Calculated properties

formula	system	theory	DOS near EF (about ±0.2 eV) [states/eV per atom]
CrB-type LaGa	(100) surface, film thickness 6.7 Å	HSE	1.073